First-principles data

Crystal	Symmetry	Case	Functional	Remark	Surface energy γ [J m⁻²]
GaRh3 (1 0 0)	Pmmn	8.7 Å thick film	rev-vdW-DF2	doubtful: it includes the strain energy of another functional's geometry	1.90
AgPt4 (10-11)	R-3m	7.2 Å thick film	HSE06	doubtful: it includes the strain energy of another functional's geometry	1.76
AgCoRu2 (11-20)	P3m1	4.0 Å thick film	PBEsol	-	2.59
RhCoP	P4/nmm	(100) surface, 19.2 Å film	HSE06	doubtful: it includes the strain energy of another functional's geometry	2.23
Cd2SeTe2Zn (1 0 0)	Cmc2_1	6.6 Å thick film	LDA	doubtful: it includes the strain energy of another functional's geometry	0.38
Co3Si (3 1 1)	Pm-3m	10.4 Å thick film	MACE-MPA-0 (machine-learned potential)	-	2.45
D022 MoNi3 (1 0 0)	-	5.3 Å thick film	HSE06	doubtful: it includes the strain energy of another functional's geometry	2.80
LaSiZr (1 0 0)	P4/nmm	6.4 Å thick film	r2SCAN	-	1.36